Calculated properties

Calculations on the reaction O-H* + NbCl5 → O-NbCl4* + HCl (first ligand exchange) on α-cristobalite SiO2(101) with 4.9 single silanols per nm² (1.63 nm² cell) with transition-state theory on HSE06-D3(BJ)//r2SCAN+rVV10 with a CCSD(T) cluster correction (remark: r2SCAN+rVV10 missed its lab check on barriers) yield a log10 of the gas-surface reaction rate per available site (s⁻¹) at a reactant partial pressure of 1 Torr and 300 °C of 4.4, a log10 of the gas-surface reaction rate per available site (s⁻¹) at a reactant partial pressure of 1 Torr and 400 °C of 3.7, a log10(k/s⁻¹) from the adsorbed state at 100 °C of 5.0, a log10(k/s⁻¹) from the adsorbed state at 200 °C of 6.6, a log10(k/s⁻¹) from the adsorbed state at 300 °C of 7.6 and a log10(k/s⁻¹) from the adsorbed state at 400 °C of 8.3.
With transition-state theory on r2SCAN+rVV10, we obtain for the etch step (*Ge)(*Si)GeCl2 + Cl2(g) → (*Si)GeCl3 + *GeCl (Cl2 breaking the Ge-Ge back bond; once the site has reacted with 1 Cl2) on Si0.5Ge0.5(100)-(2×1), with one Cl on each dimer atom (at the Ge that starts bonded to Cl at 2.18, Cl at 2.27, Si at 2.44 and Ge at 2.52 Å, whose 2.52 Å bond breaks, 1.22 nm² cell) (remark: this method missed its lab check on barriers; a lower path may exist; includes the strain of a crowded layer; one random arrangement of the alloy) a log10 of the forward rate per vacant site (s⁻¹) from the gas at a reactant partial pressure of 1 Torr and 25 °C of -4.1, a log10 of the forward rate per vacant site (s⁻¹) from the gas at a reactant partial pressure of 1 Torr and 250 °C of -1.2 and a log10 of the forward rate per vacant site (s⁻¹) from the gas at a reactant partial pressure of 1 Torr and 600 °C of 0.4.